Computed values

At the r2SCAN meta-GGA level, an In atom (bonded to 6 O; 3.00 Å from the defect) at interstitial H (charge -1; as a hydroxyl; nearest metals In at 2.3 Å, Zn at 2.5 Å, In at 2.6 Å, Zn at 2.8 Å and In at 2.9 Å) in amorphous In-Ga-Zn oxide (In:Ga:Zn = 4:2:3) (remark: such values missed their lab check, which had only other elements; a learned potential made the glass; metals trap two of the electrons, and in HSE06 such forms are almost never as stable as charge +1; includes a lasting rearrangement of the glass; the sign means little, as η is near 1) shows a quadrupole coupling C_Q of ¹¹⁵In of 166 MHz and a field-gradient asymmetry η of 0.96.
According to LAK on r2SCAN geometries, a Zn atom (neighbours O at 1.90, 1.96 and 2.02 Å; nearest metal In at 3.03 Å; 1.89 Å from the defect) at an O vacancy (charge +1; the missing O was bonded to 2 In and 2 Zn; nearest metals Zn at 1.9 Å, In at 2.1 Å, In at 2.4 Å, Ga at 3.0 Å and Zn at 3.4 Å) in InGaZnO<sub>4</sub> (amorphous) (remark: not checked against measurements; a learned potential made the glass; it may ionize in a larger cell; the isotropic part lacks core polarization; this form is never the stable one in HSE06) has an isotropic ⁶⁷Zn hyperfine coupling of 195 MHz, a principal ⁶⁷Zn hyperfine value (smallest in size) of 185 MHz, a principal ⁶⁷Zn hyperfine value (middle in size) of 187 MHz and a principal ⁶⁷Zn hyperfine value (largest in size) of 212 MHz.
At the ωB97M-V//ωB97X-D3(BJ) level, the post-reaction complex in the gas-phase reaction of Al(CH<sub>3</sub>)<sub>3</sub> with Si(NH<sub>2</sub>)<sub>4</sub> to give Al(CH<sub>3</sub>)<sub>2</sub>(NH<sub>2</sub>) and Si(CH<sub>3</sub>)(NH<sub>2</sub>)<sub>3</sub> (singlet; second reactant: a molecular model of an amino group; surface modeled: silicon nitride) (remark: not checked against measurements) shows an enthalpy at 298 K relative to the separated reactants of -124.7 kJ/mol.
According to r2SCAN+rVV10, the reaction Hf(NMe2)4 → C8H23HfN4* + H* (by C-H scission, on the surface's metal atoms; Hf(NMe2)4 = tetrakis(dimethylamido)hafnium) at a full inhibitor layer of 3-hexyne (bound by hexyne → C6H9* + ½ H2; 2.8 per nm²) on clean TiN(100) (surface cell area 1.78 nm²) (remark: not checked against measurements; a product has no bond to the surface, and might desorb; its electronic state is in doubt) has a reaction energy (from the separated reactants to the adsorbed products) of 0.95 eV.
At the scalar-relativistic r2SCAN level, an isolated pair of neutral Lu and Os atoms (lowest electronic state found, positive if the Os end is positive) shows a dipole moment (1.6 Å apart) of -3.30 D, a dipole moment (1.8 Å apart) of -3.60 D and a dipole moment (2 Å apart) of -3.25 D.
According to RPBE//rev-vdW-DF2, the reaction SiCl3N(CH3)2* → N(CH3)2* + SiCl3* on Si-terminated MnP-type RhSi(011) (axes b < a < c) (remark: further bonds break past the saddle; the reactant is unbound in this method, so this means little) has an activation barrier from the adsorbed reactant of 0.72 eV.
According to PBEsol (partly with r2SCAN force constants) + T-matrix and Boltzmann transport, a hafnium substitutional on gallium in monoclinic gallium oxide (octahedral Ga site, +1 charge state, free-carrier scattering neglected, directionally averaged) (remark: the same calculation in r2SCAN missed its lab check on dopants that give free carriers; the defect's scattering is probably a little low) has a lattice thermal conductivity at 300 K (1e17 defects/cm³) of 17.0 W/(m K), a lattice thermal conductivity at 300 K (1e18 defects/cm³) of 16.9 W/(m K), a lattice thermal conductivity at 300 K (1e19 defects/cm³) of 16.3 W/(m K), a lattice thermal conductivity at 300 K (1e20 defects/cm³) of 13.3 W/(m K) and a lattice thermal conductivity at 300 K (1e21 defects/cm³) of 7.63 W/(m K).
According to r2SCAN meta-GGA, a substitutional mercury impurity in cubic diamond (carbon) (lowest-energy configuration for each charge state) (remark: the spin is unsure) has a lowest principal value of the elastic dipole (positive if it expands the crystal) (charge 0) of 42.9 eV, a middle principal value of the elastic dipole (positive if it expands the crystal) (charge 0) of 43.3 eV and a highest principal value of the elastic dipole (positive if it expands the crystal) (charge 0) of 58.3 eV.